Calculated properties

[RPBE//rev-vdW-DF2] the reaction CCHCC(C)O* → CCHC* + CCO* on Ir(211): activation energy from the adsorbed reactant = 0.90 eV
[RPBE//rev-vdW-DF2] elementary step CH2CHCHCHO* + * → CH2CHCHCO* + H* on Ru(0001): activation energy from the adsorbed reactant = 0.27 eV
[RPBE//rev-vdW-DF2] elementary step CH2C(C)O* + * → CHC(C)O* + H* on Mo(321): activation energy from the adsorbed reactant = 0.69 eV
[RPBE//rev-vdW-DF2] reaction HMe-amd* → Me-amd* + H* on Ni-terminated δ-Ni2Si(100) (axes b < a < c), HMe-amd: N,N'-dimethylacetamidine, Me-amd: N,N'-dimethylacetamidinate: activation energy from the adsorbed reactant = 0.83 eV, E_a,app (from the gas-phase reactant) = 0.11 eV
[r2SCAN+rVV10//rev-vdW-DF2] elementary step SiHF* → SiH* + F* on the Si termination of C54-TiSi2(111) at 17.6 nm⁻² Si precoverage, simulation cell of 1.36 nm² in the surface plane (remark: the same calculation in rev-vdW-DF2 missed its lab check on clean surfaces' barriers; the surface itself rearranges; the layer rearranges into a lower form than its reference; the layer has a lower arrangement that the search missed; the search may have missed a lower arrangement of the layer): activation energy from the adsorbed reactant = 1.23 eV
[r2SCAN+rVV10//rev-vdW-DF2] surface reaction Al(CH3)3Br* → Al(CH3)3* + Br* on the Al-terminated γ-TiAl(110) surface (remark: the same calculation in rev-vdW-DF2 missed its lab check; only an estimate, as no saddle converged; the slab's lower magnetic state isn't used): activation energy from the adsorbed reactant = 0.45 eV
[RPBE//rev-vdW-DF2] reaction RhCp(CO)2* → Rh(cyclo[CCHCHCHCH])(CO)2* + H* on Rh(211) (remark: a bond is so stretched that an adsorbate may be little more than its pieces; the barrier may be too low, as DFT didn't follow the whole path; it probably has a faster way to split): activation energy from the adsorbed reactant = 0.59 eV
[r2SCAN+rVV10//rev-vdW-DF2] SiBr2I(a) → SiBrI(a) + Br(a) on the Si-terminated (112) face of the tetragonal polymorph of MoSi2 (remark: the same calculation in rev-vdW-DF2 missed its lab check; the saddle has no imaginary mode on a rigid slab): activation energy from the adsorbed reactant = 0.13 eV
[optB88-vdW//rev-vdW-DF2] CH2CH* dissociation to CH2C* and H* on NiSi(010) with mixed Ni/Si termination (indexed with b < a < c) (remark: the same calculation in rev-vdW-DF2 missed its lab check; the barrier may be too low, as DFT didn't follow the whole path): activation energy from the adsorbed reactant = 1.05 eV